DFT results

crystal, symmetry, theory, computed energy gap [eV]
Ba2SrCaP2O, Cmcm, B1WC, 1.4